At the TASK level, Ba3OS2 (#164) (P3m1 order with 17% unlike pairs) shows a hole mass (harmonic mean over directions) of 0.770 m_e. According to r2SCAN+D3(BJ), Hf3SSe5 (#157) has a hole mass (harmonic mean over directions) of 0.349 m_e, a shear modulus (Hill average) of 24.86 GPa, a Young's modulus (Hill average) of 60.34 GPa, an elastic constant C11 of 130.9 GPa and an elastic constant C12 of 25.55 GPa. According to rVV10, C10H10Br2O2 (#9) (at 2 GPa) has a hole mass (harmonic mean over directions) of 2.102 m_e. At the EV93 level, BaNb2O6 (#51) (+1.6% biaxial strain in the (010) plane, other dimensions held) (remark: doubtful) shows a hole mass (harmonic mean over directions) of 2.491 m_e. At the vdW-DF-cx level, Cl2HNa (#58) (+4.5% uniaxial strain along [010], other dimensions held) (remark: doubtful) shows a hole mass (harmonic mean over directions) of 3.572 m_e. According to r²SCAN, CrRbS2 (#15) has a hole mass (harmonic mean over directions) of 2.429 m_e and a largest spin moment on one atom of 2.415 μB. At the HSE06 level, Ba2BiTaO6 (C2/m) (+3% biaxial strain in the (010) plane, other dimensions held) (remark: doubtful) shows a hole mass (harmonic mean over directions) of 0.409 m_e. According to r²SCAN, Hf2O8TiZr (#111) (+1% biaxial strain in the (001) plane) (remark: doubtful) has a hole mass (harmonic mean over directions) of 2.657 m_e. According to rev-vdW-DF2, Mo2O8Zr (#164) has a hole mass (harmonic mean over directions) of 3.219 m_e. At the SCAN level, Br6RbTa (#166) shows a hole mass (harmonic mean over directions) of 1.854 m_e. According to HSE06, GaO6Y3 (#146) (remark: doubtful) has a hole mass (harmonic mean over directions) of 2.798 m_e. According to PBEsol, KOsAlH6 (P312) (remark: doubtful) has a hole mass (harmonic mean over directions) of 4.422 m_e. At the MS-PBEl level, C7H6N4Te (P-1) shows a hole mass (harmonic mean over directions) of 3.116 m_e. According to PBEsol, ScBiO3 (P-1) has a hole mass (harmonic mean over directions) of 2.290 m_e. According to r2SCAN+rVV10, CdLi2Te2 (#11) (remark: doubtful) has a hole mass (harmonic mean over directions) of 0.478 m_e. According to optB88-vdW, AlAsSiS (P3m1) (-1% biaxial strain in the (0001) plane) has a hole mass (harmonic mean over directions) of 0.569 m_e.